{"compound": "MgCdSe2", "space_group": "P-4m2", "system": "(113) face", "method": "r2SCAN+rVV10", "surface energy γ [J/m^2]": 0.68}
{"compound": "Pd9Si2", "space_group": "Pnma", "system": "(100) face", "method": "r2SCAN", "surface energy γ [J/m^2]": 1.47}